Calculated properties

compound	symmetry	experiment	functional	remark	result
rutile-type RuO2	-	-	HSE06+D3	the highest polar mode's	long-wavelength transverse optical (TO) phonon frequency 660 cm-1
spinel CdCr2O4	-	-	HSE06+D3	the highest polar mode's	long-wavelength transverse optical (TO) phonon frequency 621 cm-1
tetragonal BiOCl	-	-	r2SCAN+rVV10	the highest polar mode's	long-wavelength transverse optical (TO) phonon frequency 487 cm-1
rocksalt NaCl	-	zone-centre TO phonon = 165 cm⁻¹ (rock salt)	PBE0	-	long-wavelength transverse optical (TO) phonon frequency 158 cm-1
magnetite (Fe3O4)	Fd-3m	-	r2SCAN+U	the highest polar mode's	long-wavelength transverse optical (TO) phonon frequency 666 cm-1
pyrochlore La2Hf2O7	Fd-3m	-	GGA-PBEsol	the highest polar mode's	long-wavelength transverse optical (TO) phonon frequency 491 cm-1
α-Ge	-	zone-centre TO phonon = 300.6 cm⁻¹ (crystalline Ge, Raman), zone-centre LO phonon = 9.02 THz (diamond)	MS2	-	long-wavelength transverse optical (TO) phonon frequency 297 cm-1; longitudinal-optical (LO) phonon frequency at the Brillouin zone center 297 cm-1
ilmenite NiTiO3	R-3	-	GGA-PBE	the highest polar mode's	long-wavelength transverse optical (TO) phonon frequency 633 cm-1
rock-salt CaS	Fm-3m	zone-centre TO phonon = 229 cm⁻¹	PET-OMAD, harmonic, on a structure that the potential relaxed and DFT didn't	-	long-wavelength transverse optical (TO) phonon frequency 230 cm-1
rock-salt CaSe	Fm-3m	zone-centre TO phonon = 168 cm⁻¹	r2SCAN+D3	-	long-wavelength transverse optical (TO) phonon frequency 187 cm-1
1T-PtS2	#164	-	r2SCAN+D4	the highest polar mode's	long-wavelength transverse optical (TO) phonon frequency 328 cm-1
wulfenite (PbMoO4)	-	-	HSE06+D3	D3 may have made this false; the highest polar mode's	long-wavelength transverse optical (TO) phonon frequency 790 cm-1